crystal, symmetry, system, method, EA [eV], experiment
zinc-blende CdTe, F-43m, "(110) surface, 6.9 Å film", revPBE, 3.3, "CdTe (zinc blende, F-43m): electron affinity 4.28 eV (300 K)"